Computed values

Compound  Space group  Case  Functional  Remark  Substitutional energy [eV]
Ga5AlN4As2  P3m1  O substituting for N (site 2 of 4), 1 in 12  WC  doubtful: it includes the strain energy of another functional's geometry  -1.35
Al3P2As  P3m1  Ge substituting for As, 1 in 4  r²SCAN+D3(BJ)-ATM  doubtful: it includes the strain energy of another functional's geometry  2.13
Ni2AsBi  P-6m2  Pb substituting for Bi, 1 in 8  GGA-PBE  doubtful: it includes the strain energy of another functional's geometry  0.09
In2GaTe3  P-3m1  I substituting for Te (next to 6 In), 1 in 12  MACE-MPA-0 (machine-learned potential)  -  -0.10